crystal	space group	case	functional	V/N [Å3/atom]
Ba$_3$SnTi$_2$O$_9$	P4/mmm	+1% biaxial strain in the (100) plane	CHGNet 0.3.0 (machine-learned potential)	14